CoPt5Zn4 intermetallic (P4/mmm), -0.5% (001) biaxial strain; r2SCAN; strain along the (001) plane normal 0.620 %
Co3Al4 intermetallic (I4/mmm), +1.5% (001) biaxial strain; PBEsol; strain along the (001) plane normal -1.674 %
NdNi4Cu intermetallic (Cmmm), -0.75% (001) biaxial strain; PBEsol; strain along the (001) plane normal 0.448 %
vanadium cobalt nickel silicide (V2CoNiSi2) (P-4m2), +0.5% (001) biaxial strain; PBEsol; strain along the (001) plane normal -0.438 %
HfFePd6 intermetallic (P4/mmm), -1.6% (001) biaxial strain; PBEsol; strain along the (001) plane normal 1.875 %
PdNiAu6 intermetallic (I4/mmm), -1% (001) biaxial strain; r2SCAN; strain along the (001) plane normal 1.872 %
ordered Mn2FeGe0.5Si0.5 (P-4m2), -2.4% (001) biaxial strain; PBEsol (remark: doubtful); strain along the (001) plane normal 2.788 %
ordered Sn0.2Si0.8 (I-4m2), +2% (001) biaxial strain; r2SCAN; strain along the (001) plane normal -1.556 %